Computed values

We ran MACE-MPA-0 (machine-learned potential) on Sn2Ge2SeSTe2 in Pm (1 + 1 superlattice) and found that its VRH shear modulus G is 14.08 GPa, its polycrystalline Young's modulus (Hill) is 36.76 GPa, its Voigt-Reuss-Hill Poisson ratio ν_VRH is 0.306, its longitudinal acoustic velocity (polycrystalline average) is 3.012 km s⁻¹, its S-wave velocity of the polycrystalline material is 1.593 km s⁻¹ and its Debye temperature from elastic wave velocities is 174.6 K.
We ran vdW-DF2 on BaMg2CuIn in I4mm and found that its calculated band gap Eg is 0.00 eV.